Computed values

With r2SCAN meta-GGA, we obtain for the (100) surface of Pd2Se3 (space group Pmmn) (slab: large) an Ead of C using r²SCAN of 3.53 eV. Calculations on the (10-12) surface of Fe2Co3Al (space group P-3m1) (slab: large) with r2SCAN meta-GGA yield an Ead of C using r²SCAN of 1.777 eV, a r2SCAN Ead(CH3) of 0.19 eV and an E_ads(C) − E_ads(CH3) (r²SCAN) of 1.59 eV. Calculations on a (10-11) slab of Ti13Co8Al9 (space group R3m) with r2SCAN meta-GGA yield an Ead of C using r²SCAN of 0.628 eV, a r2SCAN Ead(CH3) of -0.33 eV and an E_ads(C) − E_ads(CH3) (r²SCAN) of 0.96 eV. Calculations on a (100) slab of GdMgNi4 (space group F-43m) (slab: large) with r2SCAN meta-GGA yield an Ead of C using r²SCAN of 1.94 eV, an Ead of O using r²SCAN of -1.34 eV and an E_ads(C) − E_ads(O) (r2SCAN) of 3.282 eV. Calculations on a (110) slab of LiRh2Ge (space group Fm-3m) with r2SCAN meta-GGA yield an Ead of C using r²SCAN of 1.65 eV, a r2SCAN Ead(CH3) of 0.53 eV and an E_ads(C) − E_ads(CH3) (r²SCAN) of 1.12 eV. With r2SCAN meta-GGA, we obtain for a (111) slab of ScIrSb (space group F-43m) (slab: large) an Ead of C using r²SCAN of 2.83 eV, an Ead of O using r²SCAN of -1.41 eV and an E_ads(C) − E_ads(O) (r2SCAN) of 4.238 eV. With r2SCAN meta-GGA, we obtain for the (103) surface of SrPd2Ga5 (space group Immm) an Ead of C using r²SCAN of 3.085 eV. Calculations on the (111) surface of LiRhGa2 (space group Fm-3m) with r2SCAN meta-GGA yield an Ead of C using r²SCAN of 3.70 eV, a r2SCAN Ead(CH3) of 0.48 eV and an E_ads(C) − E_ads(CH3) (r²SCAN) of 3.22 eV.